DFT results

## amorphous Al2O3 with 7.2 OH per nm², reaction HCOOH → O2CH* + H* (by O-H scission), 1.11 nm² cell
r²SCAN+rVV10 results
remark: one patch of a glass that a learned potential made; the slab has a lower form
dTS(H–O) of the bond formed in the reaction: 1.22 Å
dTS(O–Al) of the bond formed in the reaction: 1.91 Å
dTS(O–H) of the bond cleaved in the reaction: 1.23 Å
lower bound on the magnitude of the imaginary vibrational frequency at the transition state: 554 cm^-1